crystal	symmetry	case	theory	remark	substitution energy E_sub [eV]
orthorhombic CuHg2InS4	Pmn21	Pb_{Cu}, substituted fraction x = 1/4	DFT-PBEsol	-	1.1
W2NCl8	P-1	C substituting for N, 1 in 4	BEEF-vdW	doubtful: it includes the strain energy of another functional's geometry	1.8
orthorhombic Sc3CoAl5	Amm2	Ni_{Co}, substituted fraction x = 1/4	optPBE-vdW	-	-0.3
cubic Co4InSe8	F-43m	Sn_{In}, substituted fraction x = 1/4	hybrid DFT (HSE06)	-	0.2
hexagonal Zr5CuSb3	P63/mcm	Na_{Zr} (8-fold site), substituted fraction x = 1/20	DFT (r2SCAN)	-	1.5
tetragonal YRu4P2	P42/mnm	Os_{Ru}, substituted fraction x = 1/16	DFT (LDA)	doubtful: it includes the strain energy of another functional's geometry	0.4
CsCaP	P4/nmm	Sc substituting for Ca, 1 in 8	DFT-PBEsol	-	0.5
ThCr2Si2-type LaCo2Si2	I4/mmm	Ni substituting for Co, 1 in 10	MACE-MPA-0 (machine-learned potential)	-	-0.1
Li2O	P42/mnm	N substituting for O, 1 in 8	SCAN	doubtful: it includes the strain energy of another functional's geometry	5.6
Pd6CuBi	P4/mmm	Sb substituting for Bi, 1 in 4	SG4	doubtful: it includes the strain energy of another functional's geometry	-0.7
BaMg2Ga6	Immm	La substituting for Ba, 1 in 4	PET-MAD-S 1.6 (machine-learned potential)	-	-0.3
bcc Au	-	Sb_{Au}, substituted fraction x = 1/32	PET-OMat-S (machine-learned potential)	-	0.4
rhombohedral Ba2Mg3Al	R-3m	Sn_{Al}, substituted fraction x = 1/4	MACE-MPA-0 (machine-learned potential)	-	-1.1
monoclinic Hf2Nb3C5	C2/m	Zr_{Nb} (site 2 of 2), substituted fraction x = 1/9	hybrid DFT (HSE06)	-	-0.6
tetragonal Au5InGe	P4/mmm	Si_{In}, substituted fraction x = 1/4	r²SCAN+SOC	doubtful: it includes the strain energy of another functional's geometry	1.2
Fe5Si3	P63/mcm	Ga substituting for Fe (15-fold site), 1 in 20	hybrid DFT (HSE06)	-	1.1